Compound  Case  Functional  Remark  Length of each of the 2 shortest P–Si contacts, counting neighbors of P and of its unrelaxed position [Å]  P–Si stretching force constant for the 2 nearest Si atoms among the neighbors of P and of its initial site [eV/Å²]  Distance r(P–Si) to the 3rd nearest of the Si atoms adjacent to P or to its site before relaxation [Å]  P–Si bond-stretching force constant (3rd closest Si atom among the neighbours of P and of its original site) [eV/Å²]
β-silicon nitride  P replacing N (PN), 6h N site, charge -2, P relaxed off the site  DFT-PBEsol  its small supercell probably lowers the symmetry  2.13  14.2  2.17  11.1